PET-MAD-S 1.6 (machine-learned potential) run on Zr3Ge3N8 (R3) finished: C44 = 64.10 GPa, Poisson's ratio (Hill) = 0.256, polycrystalline longitudinal elastic wave velocity vl = 6.186 km/s, aggregate shear-wave velocity VS = 3.541 km/s, ΘD (elastic) = 503.7 K
PET-MAD-S 1.6 (machine-learned potential) run on ordered Hg0.8Zn0.2Se (I-4m2) finished: C44 = 24.54 GPa
SevenNet-0 (machine-learned potential) run on Ru2PtCuAl2 (P4mm) (remark: not the ground state) finished: C44 = 63.15 GPa, Poisson's ratio (Hill) = 0.421, polycrystalline longitudinal elastic wave velocity vl = 5.162 km/s, aggregate shear-wave velocity VS = 1.901 km/s, ΘD (elastic) = 269.3 K
SevenNet-l3i5 (machine-learned potential) run on CdZn2S3 (P3m1) finished: C44 = 19.00 GPa
WC run on purple plague (AuAl2) (Fm-3m) finished: C44 = 49.37 GPa, Poisson's ratio (Hill) = 0.336, polycrystalline longitudinal elastic wave velocity vl = 4.638 km/s, aggregate shear-wave velocity VS = 2.303 km/s, ΘD (elastic) = 291.7 K [measured: Debye temperature = 192 K (from 197Au recoil-free fraction, Mössbauer recoil-free fraction)]
CHGNet 0.3.0+D3(BJ) (machine-learned potential) run on ordered HgS0.5Se0.5 (R3m) finished: C44 = 7.13 GPa, Poisson's ratio (Hill) = 0.418, polycrystalline longitudinal elastic wave velocity vl = 2.899 km/s, aggregate shear-wave velocity VS = 1.087 km/s, ΘD (elastic) = 121.7 K
PET-OMat-S (machine-learned potential) run on NbMoN2 (P-6) finished: C44 = 120.2 GPa, Poisson's ratio (Hill) = 0.334, polycrystalline longitudinal elastic wave velocity vl = 7.441 km/s, aggregate shear-wave velocity VS = 3.715 km/s, ΘD (elastic) = 553.6 K
PET-OMat-S (machine-learned potential) run on PdHfO3 (R-3) finished: C44 = 48.96 GPa, Poisson's ratio (Hill) = 0.354, polycrystalline longitudinal elastic wave velocity vl = 4.892 km/s, aggregate shear-wave velocity VS = 2.326 km/s, ΘD (elastic) = 332.8 K
GGA-PBE run on MgSnN2 (R3m) finished: C44 = 44.76 GPa
MACE-MPA-0 (machine-learned potential) run on Li2PtOsO6 (R-3) finished: C44 = 85.94 GPa, Poisson's ratio (Hill) = 0.284, polycrystalline longitudinal elastic wave velocity vl = 5.366 km/s, aggregate shear-wave velocity VS = 2.946 km/s, ΘD (elastic) = 449.7 K
GGA-PBEsol run on ZrN (Fm-3m), on the lattice of TiN finished: C44 = 126.6 GPa, Poisson's ratio (Hill) = 0.330, polycrystalline longitudinal elastic wave velocity vl = 10.41 km/s, aggregate shear-wave velocity VS = 5.243 km/s, ΘD (elastic) = 832.3 K [measured: unstrained ZrN (B1, Fm-3m): Debye temperature = 515 K (calorimetric, computed per mole of metal atoms, not per mole of all atoms, low-temperature specific heat)]
GFN1-xTB (tight binding) run on B5P2As2Sb (I-4m2) finished: C44 = 134.9 GPa, Poisson's ratio (Hill) = 0.194, Vickers hardness (empirical model) = 17.77 GPa, polycrystalline longitudinal elastic wave velocity vl = 7.982 km/s, aggregate shear-wave velocity VS = 4.920 km/s, ΘD (elastic) = 683.2 K
SevenNet-l3i5 (machine-learned potential) run on Mn2CoO3 (P-3m1) finished: C44 = 53.95 GPa, maximum phonon frequency at Γ (simulation cell) = 397.4 cm⁻¹, Poisson's ratio (Hill) = 0.326, polycrystalline longitudinal elastic wave velocity vl = 6.233 km/s, aggregate shear-wave velocity VS = 3.169 km/s, ΘD (elastic) = 476.7 K
PET-OMat-S (machine-learned potential) run on AgScV2O6 (P4/mmm) finished: C44 = 46.46 GPa, Poisson's ratio (Hill) = 0.342, polycrystalline longitudinal elastic wave velocity vl = 7.125 km/s, aggregate shear-wave velocity VS = 3.493 km/s, ΘD (elastic) = 522.8 K
PET-MAD-S 1.6+D3(BJ) (machine-learned potential) run on In3GaSe2S2 (P3m1) finished: C44 = 10.25 GPa
PET-OMat-S (machine-learned potential) run on TiRuFe2O6 (R3) finished: C44 = 80.53 GPa, Poisson's ratio (Hill) = 0.347, polycrystalline longitudinal elastic wave velocity vl = 7.034 km/s, aggregate shear-wave velocity VS = 3.406 km/s, ΘD (elastic) = 516.9 K